Computed values

PBE gives Nb3Te4 (0001) (P63/m) (slab thickness = 9.1 Å) a γ_surf of 0.81 J m⁻².

PET-OMAD-S (machine-learned potential) predicts that FeSi-type PtAl (001) (slab thickness = 9.8 Å) has a γ_surf of 1.56 J m⁻².

r2SCAN predicts that Ti2GeSi3 (100) (C2) (slab thickness = 4.2 Å) (remark: doubtful: it includes the strain energy of another functional's geometry) has a γ_surf of 1.52 J m⁻².

PBE gives the (11-20) surface of Sc2GaAlN4 (P3m1) (5.0 Å film) (remark: doubtful: it includes the strain energy of another functional's geometry) a γ_surf of 1.61 J m⁻².